Simulation summary

Compound	Space group	System	Theory	Result
SrVNiAs2	I-4m2	neutral Ni vacancy, 25-atom cell	r2SCAN meta-GGA	DOS within ~0.4 eV of EF 0.466 states/eV per atom; spin polarization ratio near the Fermi energy 48.42 %; net spin magnetic moment per cell 5.147 Bohr magnetons; maximum spin magnetic moment on a single atom 1.538 Bohr magnetons
CaPdZn11	P-1	Cu substituting for Zn (next to 1 Ca, 1 Pd and 12 Zn), 1 in 22	r2SCAN+D3(BJ)-ATM+SOC	DOS within ~0.4 eV of EF 0.319 states/eV per atom